Computed values

| compound | symmetry | theory | remark | effective mass of electrons [m₀] |
|---|---|---|---|---|
| Cu6MoS4Se4Sn | Imm2 | r²SCAN | - | 0.16 |
| IrTeBr | P3m1 | r²SCAN+D3(BJ) | - | 1.01 |
| AlAsGaInP2 | C2221 | r²SCAN | - | 0.16 |
| Al7As2P4Sb | P1 | PBEsol | doubtful | 0.31 |
| BrINa4O | I4mm | PBEsol | - | 0.29 |
| Cs2SSe3Sn2Sr | Cm | PBEsol | - | 0.36 |
| AlH6NaSr | F-43m | r²SCAN+D4 | - | 0.53 |
| BBr2MgO3RbZn | R3 | PBEsol | - | 0.44 |
| S4VY | P-1 | LDA | doubtful | 1.48 |
| AsB12P | R3m | r²SCAN | - | 0.35 |
| SSe5Sn2Te | Cm | MS0 | - | 0.45 |
| AuGeP | R3m | BEEF-vdW | - | 0.18 |
| Ag3Cl6CuNa2 | C2 | r²SCAN | - | 0.37 |
| InKP2S6 | Imm2 | MS2 | - | 0.80 |
| Ca3MoO6 | C2/m | r²SCAN | - | 1.24 |
| Al2MgSe4 | P-42m | PBEsol | - | 0.21 |